DFT results

BiTlLiCs (R3m, no. 160) | HSE06 hybrid DFT | calculated band gap E$_{g}$: 0.67 eV